TiAu$_{5}$ in Cmmm (P = 20 GPa) was studied in LDA, where its net magnetic moment equals 0.00 μB per atom.
Within WC, LuScTi$_{4}$Co$_{6}$ in I4/mmm is found to have a net magnetic moment of 0.28 μB per atom.
Pr2Cu2GeSn in P-6m2 was studied in PBEsol+SOC, where its net magnetic moment equals 0.69 μB per atom.
ScTi in P-3m1 (4 + 4 superlattice) was studied in r²SCAN, where its net magnetic moment equals 0.31 μB per atom.